r2SCAN+rVV10 run on C8H34Co4N4O18P6 (space group P-1) finished: bulk over shear modulus = 2.26, longitudinal sound speed = 3.86 km/s, transverse sound speed = 2.04 km/s, mean sound speed = 2.28 km/s, Debye temperature = 320 K, minimum lattice thermal conductivity = 0.98 W/(m K)
r²SCAN run on beta-CeZnPO finished: bulk over shear modulus = 1.73, longitudinal sound speed = 5.42 km/s, transverse sound speed = 3.10 km/s, mean sound speed = 3.44 km/s, Debye temperature = 391 K, minimum lattice thermal conductivity = 0.94 W/(m K)
r²SCAN run on GdMn12 (space group Imm2) (remark: metallic, and in good metals electrons carry most of the heat) finished: bulk over shear modulus = 1.10, longitudinal sound speed = 4.74 km/s, transverse sound speed = 3.04 km/s, mean sound speed = 3.34 km/s, Debye temperature = 394 K, minimum lattice thermal conductivity = 0.95 W/(m K)
r²SCAN run on actinium silver oxide AcAgO2 (space group P63/mmc) finished: bulk over shear modulus = 4.42, longitudinal sound speed = 4.05 km/s, transverse sound speed = 1.69 km/s, mean sound speed = 1.91 km/s, Debye temperature = 205 K, minimum lattice thermal conductivity = 0.54 W/(m K)